| Formula | Space group | System | Theory | Calculated direct gap E_g,dir [eV] |
|---|---|---|---|---|
| LuGaO3 | P63/mmc | +0.75% shear strain between [0001] and [11-20] | HSE06@PBE | 4.268 |